KGeF3 [P21/m] by HSE06+BSE → binding energy of the lowest direct exciton 1.800 eV, energy of the lowest bright exciton 3.389 eV, refractive index at 589 nm with excitons 1.791